Computed values

Li4CaN2 (I4_1/amd), +2.4% (001) biaxial strain
functional: SevenNet-l3i5 (machine-learned potential)
atomic volume: 13.5 Å³ per atom

CdZn2S2Te (P3m1), +0.5% (11-20) biaxial strain
functional: Stillinger-Weber (force field)
atomic volume: 24.3 Å³ per atom

Ni3Cu4 (I4/mmm), pressure: 16 GPa
functional: MACE-MPA-0 (machine-learned potential)
atomic volume: 10.6 Å³ per atom

LiCuPbN2 (P-4m2)
functional: LDA
atomic volume: 12.6 Å³ per atom